DFT-r2SCAN run on Au, Re-vacancy pair (Re_{Au}–Vac_{Au}), in the lowest form on its migration path (remark: the same calculation in PBEsol missed its lab check) finished: Ω_rel = -9.4 Å3
DFT-r2SCAN run on orthorhombic ZrSi2 (space group Cmcm), F at a vacancy trap on the Zr sublattice, F next to 1 Si, host Si displaced off the lattice sites (remark: rough, from a coarse k-mesh) finished: Ω_rel = -3.5 Å3
DFT-PBEsol run on InP, interstitial Ca, in the lowest form on its migration path (remark: a rival form or path lies close; the same calculation in r2SCAN missed its lab check) finished: Ω_rel for q = +2 with EF at the valence-band maximum = 29.1 Å3, relaxation volume of the defect with charge +2, electron chemical potential at the CBM = 54.8 Å3
DFT-HSE06 run on zinc-blende GaAs (space group F-43m), O on As's site next to Si on As's site, in its lowest form at each charge finished: V_rel (q = 0) = -15.8 Å3, biaxial strain coefficient of the defect formation energy ((001) plane, tensile positive), lowest value over all orientations, charge state 0 = 76 meV/%, (dE_f/dε_∥)_max over orientations, (001) biaxial strain, tension positive, q = 0 = 93 meV/%, strain derivative of the defect formation energy for uniaxial stress along [110] (tensile strain positive), charge state 0, minimum over defect orientations = -1 meV/%, dE_f/dε for uniaxial stress ∥ [110] (ε > 0 in tension, q = 0, max. over orientations) = 79 meV/%
DFT-r2SCAN run on alpha-Al2O3, Si-Y pair (Si_{Al}–Y_{Al}), in its lowest form at each charge (remark: not checked against measurements) finished: Ω_rel for q = +1 with EF at the valence-band maximum = 9.9 Å3, relaxation volume of the defect with charge +1, electron chemical potential at the CBM = 17.9 Å3, dΔE_f/dε for (001) in-plane biaxial strain (positive in tension), q = +1, εF = 0 at the VBM = -274 meV/%, dE_f/dε (uniaxial stress ∥ [100], tensile ε > 0, q = +1, EF = E_VBM) = -97 meV/%
DD-r2SCAN run on diamond cubic Si (space group Fd-3m), Se on Si's site next to Se on Si's site, in its lowest form at each charge finished: V_rel (q = 0) = 8.9 Å3, strain derivative of the formation energy in charge state 0 under tensile biaxial strain in the (001) plane = -69 meV/%, strain derivative of the defect formation energy for uniaxial stress along [110] (tensile strain positive), charge state 0, minimum over defect orientations = -48 meV/%, dE_f/dε for uniaxial stress ∥ [110] (ε > 0 in tension, q = 0, max. over orientations) = -17 meV/%
DFT-r2SCAN run on cubic HfN (space group Fm-3m), interstitial C, another low site, C takes a site of N and pushes that atom out, C next to 1 N, host N displaced off the lattice sites, 0.01 Å from the nearest ideal N site (remark: rough, from a coarse k-mesh) finished: Ω_rel = 11.5 Å3
DFT-HSE06 run on GaN, Zn-Zn pair (Zn_{Ga}–Zn_{Ga}), in its lowest form at each charge (remark: not checked against measurements) finished: Ω_rel for q = -1 with EF at the valence-band maximum = 3.8 Å3, relaxation volume of the defect with charge -1, electron chemical potential at the CBM = -2.3 Å3, dΔE_f/dε for (001) in-plane biaxial strain (positive in tension), q = -1, εF = 0 at the VBM = -15 meV/%, rate of change of the formation energy with uniaxial-stress tensile strain along [100], q = -1, Fermi energy at the valence band edge, lowest value over orientations = -26 meV/%, maximum strain derivative of the defect formation energy over orientations, uniaxial tension along [100], charge state -1, Fermi level at the VBM = 36 meV/%
DFT-HSE06 run on cubic diamond (C), Be-Si pair (Be_{C}–Si_{C}), in its lowest form at each charge (remark: the pair may not be bound) finished: Ω_rel for q = -2 with EF at the valence-band maximum = 12.5 Å3, relaxation volume of the defect with charge -2, electron chemical potential at the CBM = 10.8 Å3, dΔE_f/dε for (001) in-plane biaxial strain (positive in tension), q = -2, εF = 0 at the VBM = -645 meV/%, rate of change of the formation energy with uniaxial-stress tensile strain along [110], q = -2, Fermi energy at the valence band edge, lowest value over orientations = -328 meV/%, maximum strain derivative of the defect formation energy over orientations, uniaxial tension along [110], charge state -2, Fermi level at the VBM = -311 meV/%
DFT-r2SCAN run on MgO, B-Ga pair (B_{Mg}–Ga_{Mg}), in its lowest form at each charge (remark: not checked against measurements) finished: V_rel (q = 0) = 13.8 Å3, biaxial strain coefficient of the defect formation energy ((001) plane, tensile positive), lowest value over all orientations, charge state 0 = -240 meV/%, (dE_f/dε_∥)_max over orientations, (001) biaxial strain, tension positive, q = 0 = -116 meV/%, strain derivative of the defect formation energy for uniaxial stress along [110] (tensile strain positive), charge state 0, minimum over defect orientations = -145 meV/%, dE_f/dε for uniaxial stress ∥ [110] (ε > 0 in tension, q = 0, max. over orientations) = 35 meV/%
DFT-r2SCAN run on hexagonal La2O3, Y-vacancy pair (Y_{La}–Vac_{O}), in its lowest form at each charge (remark: not checked against measurements) finished: Ω_rel for q = +2 with EF at the valence-band maximum = -2.6 Å3, relaxation volume of the defect with charge +2, electron chemical potential at the CBM = -2.0 Å3, dΔE_f/dε for (001) in-plane biaxial strain (positive in tension), q = +2, εF = 0 at the VBM = 158 meV/%, dE_f/dε (uniaxial stress ∥ [100], tensile ε > 0, q = +2, EF = E_VBM) = 30 meV/%
DFT-r2SCAN run on NiSi2 (space group Fm-3m), interstitial N next to a vacancy of Si, in a hole beside the vacant site (remark: the real crystal may never be dilute in its defects) finished: point-defect relaxation volume from a 192-site supercell calculation = 2.4 Å3, d_min(defect–Si) = 1.74 Å, d(N–vac) = 2.28 Å, QTAIM charge of the N defect atom = -2.26 e
DFT-r2SCAN run on cubic AlSc (space group Pm-3m), S at a vacancy trap on the Sc sublattice, S next to 7 Sc and 3 Al, one Al atom moved from its own site to a site of Sc (remark: rough, from a coarse k-mesh) finished: Ω_rel = -3.7 Å3
DFT-r2SCAN run on baddeleyite-type HfO2, La-Nb pair (La_{Hf}–Nb_{Hf}), in its lowest form at each charge (remark: not checked against measurements) finished: Ω_rel for q = +1 with EF at the valence-band maximum = 10.3 Å3, relaxation volume of the defect with charge +1, electron chemical potential at the CBM = 11.2 Å3
DD-r2SCAN run on baddeleyite (ZrO2), Ca-H pair (Ca_{Zr}–H_{i}), in its lowest form at each charge (remark: the pair may not be bound; not checked against measurements) finished: Ω_rel for q = -3 with EF at the valence-band maximum = 14.4 Å3, relaxation volume of the defect with charge -3, electron chemical potential at the CBM = 13.5 Å3, dΔE_f/dε for (001) in-plane biaxial strain (positive in tension), q = -3, εF = 0 at the VBM = -251 meV/%, dE_f/dε (uniaxial stress ∥ [100], tensile ε > 0, q = -3, EF = E_VBM) = -191 meV/%
DFT-HSE06 run on ZrHfO4 (space group Pc), N-W pair (N_{O}–W_{Hf}), an ordered alloy, in its lowest form at each charge (remark: not checked against measurements) finished: Ω_rel for q = +1 with EF at the valence-band maximum = -2.7 Å3, relaxation volume of the defect with charge +1, electron chemical potential at the CBM = -0.9 Å3, dΔE_f/dε for (001) in-plane biaxial strain (positive in tension), q = +1, εF = 0 at the VBM = 36 meV/%, dE_f/dε (uniaxial stress ∥ [100], tensile ε > 0, q = +1, EF = E_VBM) = -28 meV/%
DD-r2SCAN run on 4H-SiC (space group P63mc), S-F pair (S_{C}–F_{i}), in its lowest form at each charge (remark: not checked against measurements) finished: Ω_rel for q = +1 with EF at the valence-band maximum = 17.3 Å3, relaxation volume of the defect with charge +1, electron chemical potential at the CBM = 17.8 Å3, dΔE_f/dε for (001) in-plane biaxial strain (positive in tension), q = +1, εF = 0 at the VBM = -477 meV/%, rate of change of the formation energy with uniaxial-stress tensile strain along [100], q = +1, Fermi energy at the valence band edge, lowest value over orientations = -191 meV/%, maximum strain derivative of the defect formation energy over orientations, uniaxial tension along [100], charge state +1, Fermi level at the VBM = -189 meV/%
DFT-r2SCAN run on ZnSe, In-vacancy pair (In_{Zn}–Vac_{Se}), in its lowest form at each charge (remark: not checked against measurements) finished: Ω_rel for q = +1 with EF at the valence-band maximum = 5.8 Å3, relaxation volume of the defect with charge +1, electron chemical potential at the CBM = 16.3 Å3, dΔE_f/dε for (001) in-plane biaxial strain (positive in tension), q = +1, εF = 0 at the VBM = -19 meV/%, rate of change of the formation energy with uniaxial-stress tensile strain along [110], q = +1, Fermi energy at the valence band edge, lowest value over orientations = -19 meV/%, maximum strain derivative of the defect formation energy over orientations, uniaxial tension along [110], charge state +1, Fermi level at the VBM = -1 meV/%
DFT-r2SCAN run on rutile GeO2, Al-Si pair (Al_{Ge}–Si_{Ge}), in its lowest form at each charge (remark: not checked against measurements) finished: Ω_rel for q = -1 with EF at the valence-band maximum = -4.9 Å3, relaxation volume of the defect with charge -1, electron chemical potential at the CBM = -13.1 Å3, dΔE_f/dε for (001) in-plane biaxial strain (positive in tension), q = -1, εF = 0 at the VBM = 68 meV/%, dE_f/dε (uniaxial stress ∥ [100], tensile ε > 0, q = -1, EF = E_VBM) = 18 meV/%
DFT-HSE06 run on α-quartz SiO2 (space group P3221), B-Mg pair (B_{Si}–Mg_{Si}), in its lowest form at each charge (remark: not checked against measurements) finished: V_rel (q = 0) = -1.3 Å3
DFT-r2SCAN run on ZnO, Ag-vacancy pair (Ag_{Zn}–Vac_{Zn}), in its lowest form at each charge (remark: not checked against measurements) finished: Ω_rel for q = -2 with EF at the valence-band maximum = 3.7 Å3, relaxation volume of the defect with charge -2, electron chemical potential at the CBM = 0.4 Å3, dΔE_f/dε for (001) in-plane biaxial strain (positive in tension), q = -2, εF = 0 at the VBM = -44 meV/%, rate of change of the formation energy with uniaxial-stress tensile strain along [100], q = -2, Fermi energy at the valence band edge, lowest value over orientations = -16 meV/%, maximum strain derivative of the defect formation energy over orientations, uniaxial tension along [100], charge state -2, Fermi level at the VBM = -9 meV/%
DFT-HSE06 run on tetragonal HfSiO4 (space group I41/amd), B-Y pair (B_{Si}–Y_{Hf}), in its lowest form at each charge (remark: the pair may not be bound; not checked against measurements) finished: Ω_rel for q = -2 with EF at the valence-band maximum = 3.2 Å3, relaxation volume of the defect with charge -2, electron chemical potential at the CBM = -4.7 Å3, dΔE_f/dε for (001) in-plane biaxial strain (positive in tension), q = -2, εF = 0 at the VBM = -96 meV/%, rate of change of the formation energy with uniaxial-stress tensile strain along [100], q = -2, Fermi energy at the valence band edge, lowest value over orientations = -46 meV/%, maximum strain derivative of the defect formation energy over orientations, uniaxial tension along [100], charge state -2, Fermi level at the VBM = -44 meV/%
DFT-r2SCAN run on bixbyite Y2O3, interstitial He, in the lowest form on its migration path (remark: not checked against measurements) finished: V_rel (q = 0) = 2.0 Å3
DD-r2SCAN run on orthorhombic Si2N2O (space group Cmc21), P-P pair (P_{Si}–P_{Si}), in its lowest form at each charge (remark: not checked against measurements) finished: V_rel (q = 0) = -1.5 Å3, strain derivative of the formation energy in charge state 0 under tensile biaxial strain in the (001) plane = -27 meV/%, strain derivative of the defect formation energy under uniaxial tension along [100], charge state 0 = 53 meV/%